First-principles data

Calculations on Ti2AlN in R-3m with HSE06 yield a DOS within ~0.2 eV of E_F of 0.320 states/eV per atom and an average electron speed at the Fermi level of 4.178 10⁵ m/s.
Calculations on IrSbP in P21/c (+3% biaxial strain in the (001) plane, other dimensions held) with GGA-PBEsol (remark: doubtful) yield a total (electronic + ionic) dielectric constant of 30.6.
Calculations on MoVFeAl in P4mm (on the lattice of MoMnFeAl) with r²SCAN yield a mean NN distance of 2.494 Å and an average nearest-neighbor distance at the 14-coordinate V site of 2.710 Å.
With HSE06, we obtain for ordered Sc0.75In0.25N in C2/m a theoretical bandgap energy of 2.05 eV.
Calculations on Cu4TaNb3O12 in C2 with MACE-MPA-0 (machine-learned potential) yield a ΔE_f of -2.10 eV/atom.
With PET-OMAD-S (machine-learned potential), we obtain for In4AlPAs4 in Imm2 (+3% uniaxial strain along [100], other dimensions held) a lowest Γ-point phonon frequency excluding acoustic modes (imaginary reported as negative) of 44.35 1/cm.
With LDA (VWN), we obtain for La4AuGa in P4/mmm a theoretical bandgap energy of 0.00 eV.
Calculations on Nb2MoZn in P4/mmm (-2.25% uniaxial strain along [110]) with HSE06 (remark: doubtful) yield an average electron speed at the Fermi level of 5.239 10⁵ m/s.
Calculations on KAlSbH in R3m (-2% biaxial strain in the (0001) plane) with WC yield an E_strain of 5.510 meV atom⁻¹ and an average of the two in-plane principal stresses (tension taken as positive) of -1.812 GPa.
With LDA, we obtain for MgSbAs in Pna2_1 an effective mass of electrons of 0.43 m_0.
Calculations on Sr2Ag2SiGe in P4mm with LDA yield a ΔE_f of -0.39 eV/atom.
With GGA-PBEsol, we obtain for Ni2CuIn in P4/mmm (remark: without LO-TO splitting) an ω_max(Γ) of 250 1/cm.
With HSE06, we obtain for Al3Rh3Ni2PdZn3 in Imm2 a ΔE_f of -0.81 eV/atom.
With r²SCAN, we obtain for BaCuP in P63/mmc a ΔE_f of -0.89 eV/atom.
With HSE06, we obtain for MgTiZnGa in Pmmm a bulk modulus K of 92 GPa.
With HSE06, we obtain for TaAu2 in P63/mmc a ΔE_f of 0.15 eV/atom.
Calculations on K2CuBi in Cmcm with r²SCAN yield a reciprocal of the direction-averaged inverse hole effective mass of 1.290 m_0.
With r²SCAN, we obtain for MgHfCu4Zn2 in P4/mmm an average volume per atom of 14.1 Å3/atom.
Calculations on Ta3NbCo4Ge4 in P-43m (+1% uniaxial strain along [110]) with HSE06 yield a density of 10.68 g/cm³, a mean NN distance of 2.439 Å, a shortest Ta–X distance (X in the first shell) of 2.440 Å, a maximum distance from Ta to its first-shell neighbors of 2.457 Å and a mean transverse strain ε_trans of -0.256 %.
With PET-OMat-S (machine-learned potential), we obtain for HfNi3 in Pm-3m an aggregate compressional wave velocity V_P of 4.999 km s⁻¹, a transverse elastic wave velocity in the polycrystal of 2.677 km s⁻¹ and an elastic Debye temperature θ_D of 380.0 K.
Calculations on Zr2Ti3Ir in R-3m with r²SCAN yield an a of 5.594 Å, a cell length c of 12.17 Å, a density of 7.830 g/cm³ and a mean NN distance of 2.732 Å.
With HSE06+D3(BJ), we obtain for Hf3S2Se2Te2 in P3m1 (-2.25% biaxial strain in the (0001) plane, other dimensions held) a theoretical bandgap energy of 0.00 eV.
With WC, we obtain for SrNiZnGa in R3m a DOS within ~0.2 eV of E_F of 0.564 states/eV per atom and an average electron speed at the Fermi level of 4.436 10⁵ m/s.
With HSE06, we obtain for BeCu2SnSe3S in P1 a maximum zone-centre vibrational frequency of the computational cell of 504.5 1/cm and an enthalpy of mixing ΔH_mix from the I-4 end members BeCu2SnSe4 and BeCu2SnS4 of 3.715 meV atom⁻¹.
Calculations on CsRb5Au2C8N8 in P1 with AM05 (remark: doubtful: it includes the strain energy of another functional's geometry) yield an enthalpy of mixing ΔH_mix from the R3c end members Cs3AuC4N4 and Rb3AuC4N4 of 0.609 meV atom⁻¹.
Measurements on unstrained CaSiO3 (pseudowollastonite, C2/c) find a refractive index of 1.611 (at 589 nm). With G0W0+BSE, we obtain for two-layer pseudowollastonite (monocalcium silicate) (+1% biaxial strain in the (001) plane) a n(589 nm) with excitonic effects of 1.684.
With HSE06+D3(BJ), we obtain for Al2Cl2IBr3 in P1 an effective mass of electrons of 0.79 m_0.
Calculations on CaAg2 in Imma (+1.5% biaxial strain in the (010) plane) with MACE-MPA-0 (machine-learned potential) yield an E_strain of 3.172 meV atom⁻¹ and an average of the two in-plane principal stresses (tension taken as positive) of 1.381 GPa.
Calculations on Pb5SnS5Te in P3m1 (-2% biaxial strain in the (11-20) plane) with LDA yield a DOS within ~0.4 eV of E_F of 0.079 states/eV per atom.
Calculations on Ga2PN in P4/mmm (+2.4% biaxial strain in the (001) plane, other dimensions held) with GGA-PBEsol (remark: without LO-TO splitting) yield an ω_max(Γ) of 390 1/cm.
Calculations on LuInC3N6 in R3c with HSE06 yield an aggregate compressional wave velocity V_P of 5.396 km s⁻¹, a transverse elastic wave velocity in the polycrystal of 2.643 km s⁻¹ and an elastic Debye temperature θ_D of 359.7 K.
Calculations on H6O2ICl in R3m with PBEsol+D3(BJ) yield an effective mass of electrons of 0.36 m_0.